r2SCAN meta-GGA predicts that TiVMo2 (space group P4/mmm) has an average volume of titanium atoms by Bader partitioning of 10.3 Å³, an average volume of vanadium atoms by Bader partitioning of 10.9 Å³ and an average volume of molybdenum atoms by Bader partitioning of 19.3 Å³.

r2SCAN meta-GGA gives tetragonal Y<sub>5</sub>Ga<sub>2</sub>Bi (space group I4/mcm, tetragonal) an average volume of yttrium atoms by Bader partitioning of 19.9 Å³, an average volume of gallium atoms by Bader partitioning of 34.4 Å³ and an average volume of bismuth atoms by Bader partitioning of 45.7 Å³.

r2SCAN meta-GGA gives rhombohedral Ba<sub>4</sub>IrO<sub>6</sub> (space group R-3c, rhombohedral) an average volume of barium atoms by Bader partitioning of 23.7 Å³, an average volume of iridium atoms by Bader partitioning of 12.3 Å³ and an average volume of oxygen atoms by Bader partitioning of 14.1 Å³.

r2SCAN meta-GGA gives cubic Hf<sub>6</sub>Ni<sub>7</sub>Ga<sub>16</sub> (space group Fm-3m, cubic) an average volume of hafnium atoms by Bader partitioning of 15.2 Å³, an average volume of nickel atoms by Bader partitioning of 13.8 Å³ and an average volume of gallium atoms by Bader partitioning of 14.9 Å³.

r2SCAN meta-GGA gives orthorhombic TiV<sub>3</sub>Ru<sub>4</sub> (space group Pmmm, orthorhombic) an average volume of titanium atoms by Bader partitioning of 8.8 Å³, an average volume of vanadium atoms by Bader partitioning of 9.4 Å³ and an average volume of ruthenium atoms by Bader partitioning of 18.1 Å³.

r2SCAN meta-GGA predicts that trigonal HfTi<sub>3</sub>Bi<sub>2</sub>As<sub>2</sub> (space group P3m1, trigonal) has an average volume of hafnium atoms by Bader partitioning of 15.2 Å³, an average volume of titanium atoms by Bader partitioning of 11.4 Å³, an average volume of bismuth atoms by Bader partitioning of 32.1 Å³ and an average volume of arsenic atoms by Bader partitioning of 25.4 Å³.

r2SCAN+U gives monoclinic NaCoMnCl<sub>6</sub> (space group C2/c, monoclinic) an average volume of sodium atoms by Bader partitioning of 9.7 Å³, an average volume of cobalt atoms by Bader partitioning of 10.6 Å³, an average volume of manganese atoms by Bader partitioning of 9.6 Å³ and an average volume of chlorine atoms by Bader partitioning of 29.7 Å³.

r2SCAN+U predicts that monoclinic Na<sub>3</sub>PuI<sub>6</sub> (space group C2, monoclinic) has an average volume of sodium atoms by Bader partitioning of 10.4 Å³, an average volume of plutonium atoms by Bader partitioning of 22.9 Å³ and an average volume of iodine atoms by Bader partitioning of 56.4 Å³.

r2SCAN meta-GGA gives trigonal Au<sub>7</sub>Zn<sub>2</sub>Al (space group P3m1, trigonal) an average volume of gold atoms by Bader partitioning of 21.4 Å³, an average volume of zinc atoms by Bader partitioning of 11.1 Å³ and an average volume of aluminum atoms by Bader partitioning of 6.3 Å³.

r2SCAN meta-GGA gives B6 Ni12 Tb1 (space group R-3m) an average volume of terbium atoms by Bader partitioning of 16.1 Å³, an average volume of nickel atoms by Bader partitioning of 10.4 Å³ and an average volume of boron atoms by Bader partitioning of 7.8 Å³.

r2SCAN meta-GGA predicts that Ti5InGa4 (space group P4/mmm) has an average volume of titanium atoms by Bader partitioning of 12.3 Å³, an average volume of indium atoms by Bader partitioning of 22.7 Å³ and an average volume of gallium atoms by Bader partitioning of 19.3 Å³.

r2SCAN+rVV10 predicts that triclinic MnTa<sub>2</sub>S<sub>6</sub> (space group P-1, triclinic) has an average volume of manganese atoms by Bader partitioning of 10.7 Å³, an average volume of tantalum atoms by Bader partitioning of 11.9 Å³ and an average volume of sulfur atoms by Bader partitioning of 26.0 Å³.